Computed values

We ran r2SCAN + spin-orbit coupling on B2 ScPt (Pm-3m, No. 221) (relaxed using the r2SCAN functional) (remark: the lattice has imaginary phonons at 295 K in one or more functionals) and found that its vF (Fermi-surface average) is 8.17 ×10⁵ m/s.
When hexagonal Ba3Ga2Al3 (P63/mmc, No. 194) (relaxed using the r2SCAN functional) is calculated with LAK, the vF (Fermi-surface average) is 4.49 ×10⁵ m/s.